## ScIn2N3 (Pc)
r2SCAN results
formation energy: -0.69 eV per atom